{"compound": "GeTe(111) (Fm-3m) with a Ta₂Ni(110) (I4/mcm) overlayer", "method": "r²SCAN+rVV10 with HSE06 band edges", "remark": "this method failed a lab check: a barrier's change between two metals on one substrate", "Schottky barrier Φn [eV]": 0.24, "Schottky barrier Φp [eV]": 0.04}
{"compound": "VB2 on GaN(0001)", "method": "r²SCAN with HSE06 band edges", "remark": "this method failed its lab check", "Schottky barrier Φn [eV]": 1.32, "Schottky barrier Φp [eV]": 1.84}
{"compound": "ZrSiO₄(100) (I4₁/amd) with a MoTe₂(001) (P2₁/m) overlayer", "method": "r²SCAN+rVV10 with HSE06 band edges", "remark": "this method failed a lab check: a barrier's change between two metals on one substrate", "Schottky barrier Φn [eV]": 2.20, "Schottky barrier Φp [eV]": 4.29}
{"compound": "InSb(100) (F-43m) with a MoO₂(010) (P2₁/c) overlayer", "method": "r²SCAN+rVV10 with HSE06 band edges", "remark": "this method failed a lab check: a barrier's change between two metals on one substrate", "Schottky barrier Φn [eV]": 0.21, "Schottky barrier Φp [eV]": -0.12}